Calculated properties

## amorphous SiO2 with 4.1 OH/nm², band of the torsion of OH bonded to Si (one mode per cell) at the reacting site after the step O-H* + SiH3(NiPr2) → O-SiH3* + HNiPr2, supercell cross-section 1.5 nm²
r2SCAN+rVV10 results
remark: not checked against measurements; one small patch, and a learned potential made the glass; the product may have lower forms; less sure, as it couples to atoms that were held
infrared intensity (per cell, field normal to the surface): 25 km/mol

## Si(001)-(2×1) surface covered with adsorbed hydrogen, band of the rock of SiH2 bonded to two Si (the higher in wavenumber of 2 such; one mode per cell) at the reacting site before the step H* + H* → H2(g) (with one atom from each of two neighbouring top atoms that aren't dimerised (SiH-H and SiH-H); each site atom also has an outer H), supercell cross-section 2.4 nm²
rev-vdW-DF2 results
remark: not checked against measurements; less sure, as it couples to atoms that were held
infrared intensity (per cell, field normal to the surface): 0.1 km/mol